Calculated properties

According to HSE06 fit to orders, CuBeO2 (P42/mmc) (transition: Néel) has a MFA antiferromagnetic ordering temperature T_N by total-energy mapping with the HSE06 hybrid functional of 58 K, a paramagnetic Curie temperature θ<sub>p</sub> by energy-mapping analysis with HSE06 of 14 K, a width of the magnon spectrum from mapping HSE06 energies of magnetic orders onto a spin model of 62 meV and a HSE06 magnon velocity v<sub>m</sub> by the energy-mapping method of 7.6 km s⁻¹. At the HSE06 fit to orders level, Ru<sub>2</sub>Ca<sub>7</sub>O<sub>12</sub> (R32) (transition: Néel) shows a MFA antiferromagnetic ordering temperature T_N by total-energy mapping with the HSE06 hybrid functional of 47 K, a paramagnetic Curie temperature θ<sub>p</sub> by energy-mapping analysis with HSE06 of -48 K, a width of the magnon spectrum from mapping HSE06 energies of magnetic orders onto a spin model of 8 meV and a HSE06 magnon velocity v<sub>m</sub> by the energy-mapping method of 4.2 km s⁻¹. Experimentally, CrF3 (R-3c) has a Curie-Weiss temperature of -124 K. At the HSE06 fit to orders level, CrF3 (Imma) (transition: Néel) shows a MFA antiferromagnetic ordering temperature T_N by total-energy mapping with the HSE06 hybrid functional of 91 K, a paramagnetic Curie temperature θ<sub>p</sub> by energy-mapping analysis with HSE06 of -91 K, a width of the magnon spectrum from mapping HSE06 energies of magnetic orders onto a spin model of 16 meV and a HSE06 magnon velocity v<sub>m</sub> by the energy-mapping method of 6.0 km s⁻¹. According to HSE06 fit to orders, VPS<sub>3</sub> (C2/m) (transition: Néel) has a MFA antiferromagnetic ordering temperature T_N by total-energy mapping with the HSE06 hybrid functional of 848 K, a paramagnetic Curie temperature θ<sub>p</sub> by energy-mapping analysis with HSE06 of -918 K, a width of the magnon spectrum from mapping HSE06 energies of magnetic orders onto a spin model of 143 meV and a HSE06 magnon velocity v<sub>m</sub> by the energy-mapping method of 56.3 km s⁻¹. According to HSE06 fit to orders, TcTiO<sub>4</sub> (I4<sub>1</sub>md) (transition: Néel) has a MFA antiferromagnetic ordering temperature T_N by total-energy mapping with the HSE06 hybrid functional of 234 K, a paramagnetic Curie temperature θ<sub>p</sub> by energy-mapping analysis with HSE06 of -409 K, a width of the magnon spectrum from mapping HSE06 energies of magnetic orders onto a spin model of 44 meV and a HSE06 magnon velocity v<sub>m</sub> by the energy-mapping method of 10.3 km s⁻¹. According to HSE06 fit to orders, Li<sub>15</sub>Mn<sub>4</sub>O<sub>13</sub>P<sub>7</sub> (P-42m) (transition: Néel) has a MFA antiferromagnetic ordering temperature T_N by total-energy mapping with the HSE06 hybrid functional of 1164 K, a paramagnetic Curie temperature θ<sub>p</sub> by energy-mapping analysis with HSE06 of -2123 K, a width of the magnon spectrum from mapping HSE06 energies of magnetic orders onto a spin model of 120 meV and a HSE06 magnon velocity v<sub>m</sub> by the energy-mapping method of 33.7 km s⁻¹. According to HSE06 fit to orders, Fe8O9(OH)6 (C2) (transition: Néel) has a MFA antiferromagnetic ordering temperature T_N by total-energy mapping with the HSE06 hybrid functional of 837 K, a paramagnetic Curie temperature θ<sub>p</sub> by energy-mapping analysis with HSE06 of -653 K, a width of the magnon spectrum from mapping HSE06 energies of magnetic orders onto a spin model of 107 meV and a HSE06 magnon velocity v<sub>m</sub> by the energy-mapping method of 16.4 km s⁻¹. At the HSE06 fit to orders level, Mn4GeSe2 (I4/mmm) (transition: Néel) shows a MFA antiferromagnetic ordering temperature T_N by total-energy mapping with the HSE06 hybrid functional of 1097 K, a paramagnetic Curie temperature θ<sub>p</sub> by energy-mapping analysis with HSE06 of -1897 K, a width of the magnon spectrum from mapping HSE06 energies of magnetic orders onto a spin model of 119 meV and a HSE06 magnon velocity v<sub>m</sub> by the energy-mapping method of 34.9 km s⁻¹.